First-principles data

* wurtzite Si₀.₅Ge₀.₅ (P6₃mc, #186): r2SCAN+rVV10 (remark: doubtful: it includes the strain energy of another functional's geometry) total energy with respect to the Cm structure 23.28 meV per atom